We ran r2SCAN+rVV10 on the band of the O-H stretch of hydrogen-bonded OH bonded to Si (3 modes per cell) at the reacting site before the step O-H* + HfCl4 → O-HfCl3* + HCl on α-quartz SiO2(10-10) with a vicinal silanol density of 7.6 nm⁻² (A_cell = 1.3 nm²) (remark: such values missed their lab check in r2SCAN+rVV10) and found that its harmonic wavenumber of the band's lowest mode is 3406 cm-1 and its harmonic wavenumber of the band's highest mode is 3420 cm-1.